First-principles data

When a substitutional S impurity at the O site (S(O)) in LaBaO (#129) (1 in every 8 substituted) is calculated with HSE03, the DOS within ~0.4 eV of EF is 1.040 states/eV per atom.